Simulation summary

Calculations on ZrSn3O8 (Pmmm) with the study of doping limits (r²SCAN, against HSE06's band edges) yield a p-type doping limit relative to the valence band maximum of 0.81 eV and an n-type pinning energy below the CBM of -1.53 eV.